Simulation summary

Q: What does B3LYP-D4/C-PCM give for the second TS in the aqueous Si-O bond-breaking reaction between H3PO4 and the Si(OH)3-OSi(OSiH3)3 cluster model of SiO2 (3 further explicit waters, etchant at 1 mol/L, associative path; at this point: H transfer)?
A: The Si–O_LG distance (LG: leaving group) is 1.849 Å and the magnitude of the imaginary frequency ν‡ is 539 cm^-1.

Q: What does r²SCAN on HSE06 geometries give for a Mg substitutional on Ge in alpha-quartz GeO2 (charge -1, spin 1/2, about C2 symmetry)?
A: The total net spin on germanium atoms is -0.01 electrons, the total net spin on magnesium atoms is -0.01 electrons and the total net spin on oxygen atoms is 1.02 electrons.

Task: estimate the HISS result for In on Al's site in α-Al2O3 [R-3c] (net spin 1 μB at charge -1 and 0 μB at charge -2) (remark: one charge is never the lowest (negative U); such barriers missed their lab check, and real ones can be far lower).
Answer: classical e⁻ capture barrier (CCD curve crossing, q_initial = -1) 0.01 eV and electron capture barrier from Marcus theory (initial charge state -1) 0.02 eV

Q: What does transition-state theory on r²SCAN+rVV10 give for one Ne atom in amorphous Y2Si2O7 (at one cell's bottleneck, in a ring of 2 Y, 2 Si and 4 O atoms, centred 1.53 Å from the nearest atom of the undisturbed glass, closest contact Ne to O 2.32 Å) (remark: not checked against measurements; a learned potential made the glass; bonds of the glass change; uncertain by an order of magnitude or more; a real film may be far more permeable)?
A: The log10 permeability coefficient (mol m⁻¹ s⁻¹ Pa⁻¹) for that cell at 25 °C, dilute gas is -48.9, the log10 permeability coefficient (mol m⁻¹ s⁻¹ Pa⁻¹) for that cell at 200 °C, dilute gas is -35.9, the log10 permeability coefficient (mol m⁻¹ s⁻¹ Pa⁻¹) for that cell at 400 °C, dilute gas is -29.4 and the log10 permeability coefficient (mol m⁻¹ s⁻¹ Pa⁻¹) for that cell at 900 °C, dilute gas is -22.7.

Q: What does r²SCAN molecular dynamics give for the recoil ejection of H from the surface of H-terminated Ge(110) (one H per surface Ge atom) (kick along the outward normal to the H atom, which has 1 H-Ge bond to the surface and is outermost, 1.36 nm² cell at 0 K) (remark: this method missed its lab check on differences between elements' cohesive energies)?
A: The recoil energy threshold is 3.29 eV and the threshold recoil energy / frozen-atom removal energy is 1.04.

Task: estimate the PBE0-D3(BJ)//ωB97X-D3(BJ) result for the gas-phase silylation reaction RuF5 + SiHCl3 → Ru(SiCl3)F4 + HF (remark: not checked against measurements; a species has a lower, rearranged form).
Answer: ΔrH(298 K) -150.1 kJ/mol

Task: estimate the PBEsol on r²SCAN+rVV10 geometries result for a shorted capacitor of wurtzite Al0.67Sc0.33N (0001) between Pt(111) electrodes (8 cation planes thick, ordered alloy with zigzag chains of the rarer cation, fcc Pt strained to fit the film, abrupt single-domain model, polarized from bottom to top, with one added N atom in the layer of cation plane 6 from the bottom, one per 55 Å², neutral cell) (remark: not checked against measurements).
Answer: added-N formation energy with N2 at 0 K as reference, no corrections 2.76 eV

Task: estimate the DFT (r2SCAN) result for Hf on Al's site next to a vacancy of O in rhombohedral LaAlO3 [R-3c] (in its lowest form at each charge) (remark: rough, as the host's stress is far from linear; not checked against measurements).
Answer: V_rel (q = 0) 12.3 Å^3

Task: estimate the r²SCAN ΔSCF on HSE06 geometries result for an O atom (bonded to 1 H at 0.97 Å and 2 Hf at 2.13 to 2.23 Å; bonded to the added H; 2.2 Å into the amorphous HfO2 from the interface) at interstitial H (charge +1; 1.3 Å into the amorphous HfO2 from the interface) in a stack of amorphous SiO2 with an amorphous HfO2 overlayer (remark: atoms' shifts narrowly missed their lab check; one small model of the interface; includes a wider rearrangement of the stack).
Answer: EB − ⟨EB⟩ for O 1s (average taken inside the amorphous HfO2 without the defect) 2.25 eV

Q: What does r²SCAN molecular dynamics give for the recoil ejection of H from the surface of amorphous HfO2, OH-terminated at 6.7 per nm² (kick along the outward normal to the H atom, which has 1 H-O bond to the surface and is outermost, 1.19 nm² cell at 0 K, one trajectory after a recoil of 6.176 eV) (remark: a learned potential made the glass)?
A: The instantaneous Ek of H in the surface-normal direction at 1.64 fs is 4.39 eV, the instantaneous Ek of H in the surface-normal direction at 3.75 fs is 1.79 eV, the instantaneous Ek of H in the surface-normal direction at 7.9 fs is 0.36 eV and the instantaneous Ek of H in the surface-normal direction at 17.21 fs is 0.07 eV.

Task: estimate the binary-encounter-Bethe (BEB) theory on G0W0 levels//ωB97X-D3(BJ) result for gaseous AlCpH (name: (cyclopentadienyl)hydridoaluminium) (remark: not checked against measurements).
Answer: σ_ion (total, electron impact, 50 eV) 15.6 Å², σ_ion (total, electron impact, 70 eV) 15.9 Å², σ_ion (total, electron impact, 100 eV) 15.0 Å², σ_ion (total, electron impact, 200 eV) 11.5 Å², σ_ion (total, electron impact, 500 eV) 6.54 Å² and σ_ion (total, electron impact, 1000 eV) 3.92 Å²

Task: estimate the r²SCAN+rVV10 result for a surface Ga atom (bonded to 3 N, and to W of the adsorbate; 0.1 Å above the adsorbate-free surface's top heavy atom) beside reacted W(CO)6 (split into C6O5W (on Ga and N) and O (on Ga)) on clean (10-10) surface of GaN (coverage 1.01 per nm²) (remark: other products may be lower).
Answer: d_min(Ga–N) 1.93 Å, longest Ga–N bond 1.99 Å and length of the Ga-W bond to the adsorbed species 2.90 Å